{"formula": "InGaNAs", "case": "thin film exposing the (11-20) face, about 7 Å thick (on the ordered crystal's own axes), with P for the outermost As", "xc": "DFT-PBEsol", "electron affinity χ [eV]": 4.46}
{"formula": "(11-20)-oriented Pb2SSe surface", "sg": "R-3m, No. 166", "case": "4.3 Å film", "xc": "DFT-PBEsol", "electron affinity χ [eV]": 3.09}
{"formula": "(100)-oriented SiWO4 surface", "sg": "Cmmm, No. 65", "case": "6.4 Å film", "xc": "DFT-PBE", "electron affinity χ [eV]": 4.84}
{"formula": "HfSSe", "sg": "R3m, No. 160", "case": "atomically thin sheet, 3 layers", "xc": "PBE+D3(BJ)", "remark": "doubtful", "electron affinity χ [eV]": 6.05}
{"formula": "monoclinic HfO2", "sg": "P21/c", "case": "(010) surface, 5.2 Å film", "xc": "DFT-PBEsol", "electron affinity χ [eV]": 1.95, "observed": "HfO2 (phase not stated): electron affinity 2.5 eV"}
{"formula": "K2MgCl4", "sg": "I4/mmm", "case": "(100) surface, 7.4 Å film", "xc": "PBE+D3(BJ)", "electron affinity χ [eV]": 1.92}
{"formula": "Ta2O5", "sg": "Cmmm", "case": "(010) surface, 6.5 Å film", "xc": "PBE0@PBE", "electron affinity χ [eV]": 2.76, "observed": "Ta2O5 (phase not stated): electron affinity 3.3 eV"}
{"formula": "Al3Sb2As", "sg": "P3m1", "case": "(11-20) surface, 8.6 Å film", "xc": "DFT-PBE", "electron affinity χ [eV]": 4.12}
{"formula": "(001)-oriented rock salt lead sulfide surface", "sg": "Fm-3m, No. 225", "case": "8.8 Å film", "xc": "HSE06@PBE", "electron affinity χ [eV]": 3.23, "observed": "PbS (Fm-3m): electron affinity 4.6 eV (300 K)"}
{"formula": "(11-20)-oriented AlBAs2 surface", "sg": "R3m, No. 160", "case": "9.3 Å film", "xc": "PBE+D3(BJ)", "electron affinity χ [eV]": 4.49}
{"formula": "Al2SeS", "sg": "P3m1, No. 156", "case": "atomically thin sheet, 2 layers", "xc": "PBEsol+D3(BJ)", "electron affinity χ [eV]": 4.16}
{"formula": "PtS2", "sg": "P-3m1", "case": "sheet, 3 layers", "xc": "DFT (LDA)", "electron affinity χ [eV]": 4.83}
{"formula": "(001)-oriented wolframite nickel tungstate surface", "case": "7.4 Å film", "xc": "DFT-PBEsol", "electron affinity χ [eV]": 5.98}
{"formula": "(11-20)-oriented barium antimonate surface", "sg": "P-31m, No. 162", "case": "10.8 Å film", "xc": "DFT-PBEsol", "electron affinity χ [eV]": 4.89}
{"formula": "(010)-oriented zirconia surface", "sg": "Pca2_1, No. 29", "case": "10.2 Å film", "xc": "HSE06@PBE", "electron affinity χ [eV]": 3.18, "observed": "ZrO2 (phase not stated): electron affinity 2.07 eV"}
{"formula": "(001)-oriented lanthanum lutetium oxide surface", "sg": "P2_1/m, No. 11", "case": "13.3 Å film", "xc": "PBE+D4", "electron affinity χ [eV]": 1.21}
{"formula": "(100)-oriented SnSiO4 surface", "sg": "Pmn2_1, No. 31", "case": "5.9 Å film", "xc": "PBE+D3(BJ)", "electron affinity χ [eV]": 5.93}
{"formula": "(001)-oriented orthorhombic lanthanum scandate surface", "case": "5.6 Å film", "xc": "DFT-PBEsol", "electron affinity χ [eV]": 2.13}
{"formula": "(11-20)-oriented MgHgSeTe surface", "sg": "R3m, No. 160", "case": "6.7 Å film", "xc": "DFT-r2SCAN", "electron affinity χ [eV]": 3.86}
{"formula": "indium nitride", "case": "thin film exposing the (110) face, about 11 Å thick, with Ga for the outermost In", "xc": "LAK", "electron affinity χ [eV]": 5.09}
{"formula": "(11-20)-oriented BaPbS2 surface", "sg": "R-3m, No. 166", "case": "4.3 Å film", "xc": "DFT-PBE", "electron affinity χ [eV]": 1.61}
{"formula": "(10-11)-oriented BaCd2P2 surface", "sg": "P-3m1, No. 164", "case": "10.3 Å film", "xc": "RPBE", "electron affinity χ [eV]": 2.47}
{"formula": "(010)-oriented Ga2AlPAs2 surface", "sg": "Imm2, No. 44", "case": "18.0 Å film", "xc": "HSE06@PBE", "electron affinity χ [eV]": 3.94}
{"formula": "Al4P3N", "case": "atomically thin sheet", "xc": "DFT-HSE06", "electron affinity χ [eV]": 3.58}